Calculated properties

| Crystal | Case | Theory | Remark | Arrhenius E_des for intact molecular desorption at 250 °C [eV] | log10 of the molecular desorption rate constant in s⁻¹ at 150 °C | log10 of the molecular desorption rate constant in s⁻¹ at 250 °C | log10 of the molecular desorption rate constant in s⁻¹ at 350 °C |
|---|---|---|---|---|---|---|---|
| bare amorphous HfO2 | tetrakis(dimethylamido)hafnium adsorbed on a full inhibitor layer of aniline (bound by aniline → C6H6N* + H*; 1.7 per nm²), 1.19 nm² cell | transition-state theory on rev-vdW-DF2//r2SCAN+rVV10 | not checked against measurements; one patch of a glass that a learned potential made; with estimated vibrations | 1.31 | 7.3 | 10.3 | 12.3 |